[HSE06, on the structure from r2SCAN+U] α-Fe2O3 (space group R-3c): ε_inf = 6.10 [measured: electronic permittivity 7 (α, in the basal plane, 298 K, infrared-active phonon modes)]
[DFT (r2SCAN)] CoBiTeO6 (space group P-31c): ε_inf = 5.79, min. optical phonon freq. (Γ point) = 77 cm-1, maximum zone-center phonon frequency with LO-TO splitting = 711 cm-1
[PBEsol+U, on the structure from r2SCAN] Mo2Ca3O7 (space group Cmc21): ε_inf = 5.84
[HSE06, on the structure from r2SCAN+U] V2SrO5 (space group Pmmn): ε_inf = 3.76
[r2SCANh] Cs2SnAs2 (space group Ibam): ε_inf = 5.49, min. optical phonon freq. (Γ point) = 37 cm-1, maximum zone-center phonon frequency with LO-TO splitting = 232 cm-1
[HSE06, on the structure from r2SCAN+U] V2Ni2O7 (space group P21/c): ε_inf = 4.45
[r2SCANh] GaSiO3 (space group P-31m): ε_inf = 3.20, min. optical phonon freq. (Γ point) = 193 cm-1, maximum zone-center phonon frequency with LO-TO splitting = 960 cm-1
[r2SCANh] defect chalcopyrite Al2ZnTe4: ε_inf = 6.92, min. optical phonon freq. (Γ point) = 65 cm-1, maximum zone-center phonon frequency with LO-TO splitting = 340 cm-1
[hybrid DFT (HSE06)] CdV2O6 (space group C2/m): ε_inf = 3.75, min. optical phonon freq. (Γ point) = 89 cm-1, maximum zone-center phonon frequency with LO-TO splitting = 1097 cm-1
[DFT (r2SCAN)] Y4Al2O9 (space group P21/c): ε_inf = 3.43, min. optical phonon freq. (Γ point) = 75 cm-1, maximum zone-center phonon frequency with LO-TO splitting = 916 cm-1
[HSE06, on the structure from r2SCAN+U+rVV10] α-MoMnO4 (space group C2/m): ε_inf = 3.72
[HSE06, on the structure from r2SCAN+U] FePO4 (space group Cmcm): ε_inf = 3.73
[DFT (r2SCAN)] ternary skutterudite Ge3Ir2S3 (space group R-3): ε_inf = 11.99
[HSEsol] AlInO3 (space group P63/mmc): ε_inf = 3.50, min. optical phonon freq. (Γ point) = 97 cm-1, maximum zone-center phonon frequency with LO-TO splitting = 804 cm-1
[DFT (r2SCAN)] GaAgSiO4 (space group R3c): ε_inf = 2.40, min. optical phonon freq. (Γ point) = 29 cm-1, maximum zone-center phonon frequency with LO-TO splitting = 1090 cm-1, average frequency ω_avg of the polar lattice vibrations = 177 cm-1
[hybrid DFT (HSE06)] CdCu2SiSe3S (space group Cm): ε_inf = 6.75, min. optical phonon freq. (Γ point) = 52 cm-1, maximum zone-center phonon frequency with LO-TO splitting = 500 cm-1
[HSE06, on the structure from r2SCAN+U] NiMg3O4 (space group Pm-3m): ε_inf = 3.54
[DFT (r2SCAN)] Ba4Zr3O10 (space group I4/mmm): ε_inf = 4.32, min. optical phonon freq. (Γ point) = 56 cm-1, maximum zone-center phonon frequency with LO-TO splitting = 696 cm-1
[DFT (r2SCAN)] CaGa2O4 (space group P21): ε_inf = 3.27
[DFT (r2SCAN)] V3AgO8 (space group P21/m): ε_inf = 6.14, min. optical phonon freq. (Γ point) = -24 cm-1, maximum zone-center phonon frequency with LO-TO splitting = 1018 cm-1
[hybrid DFT (HSE06)] β-TaLi3O4: ε_inf = 3.44, min. optical phonon freq. (Γ point) = 99 cm-1, maximum zone-center phonon frequency with LO-TO splitting = 843 cm-1
[r2SCANh] La3SbO3 (space group C2/m): ε_inf = 7.38, min. optical phonon freq. (Γ point) = 48 cm-1, maximum zone-center phonon frequency with LO-TO splitting = 530 cm-1
[hybrid DFT (HSE06)] Nb2MgO6 (space group Pnma): ε_inf = 4.70, min. optical phonon freq. (Γ point) = -69 cm-1, maximum zone-center phonon frequency with LO-TO splitting = 937 cm-1
[r2SCANh] InGa3N4 (space group Cm): ε_inf = 5.63, min. optical phonon freq. (Γ point) = 111 cm-1, maximum zone-center phonon frequency with LO-TO splitting = 732 cm-1
[DFT (r2SCAN)] La3O3Se (space group R-3): ε_inf = 8.41, min. optical phonon freq. (Γ point) = 94 cm-1, maximum zone-center phonon frequency with LO-TO splitting = 494 cm-1, average frequency ω_avg of the polar lattice vibrations = 197 cm-1
[hybrid DFT (HSE06)] CaZn4Se5 (space group P3m1): ε_inf = 5.49, min. optical phonon freq. (Γ point) = -14 cm-1, maximum zone-center phonon frequency with LO-TO splitting = 297 cm-1
[r2SCANh] WHgO4 (space group C2/c): ε_inf = 4.43, min. optical phonon freq. (Γ point) = 59 cm-1, maximum zone-center phonon frequency with LO-TO splitting = 978 cm-1
[HSEsol] Mg3ZnTe4 (space group P-43m): ε_inf = 5.57, min. optical phonon freq. (Γ point) = 56 cm-1, maximum zone-center phonon frequency with LO-TO splitting = 296 cm-1
[DFT (r2SCAN)] SnGa4Sb2Se (space group I-42m): ε_inf = 15.45
[B3LYP] Cd4BeTe5 (space group I-4): ε_inf = 7.29, min. optical phonon freq. (Γ point) = 48 cm-1, maximum zone-center phonon frequency with LO-TO splitting = 383 cm-1
[HSEsol] Zn3PBr3 (space group Pm): ε_inf = 4.42, min. optical phonon freq. (Γ point) = 44 cm-1, maximum zone-center phonon frequency with LO-TO splitting = 422 cm-1
[hybrid DFT (HSE06)] rutile TiO2 (space group P42/mnm): ε_inf = 6.01, min. optical phonon freq. (Γ point) = 74 cm-1, maximum zone-center phonon frequency with LO-TO splitting = 828 cm-1 [measured: electronic permittivity 7 (rutile, single crystal, direction not clearly stated)]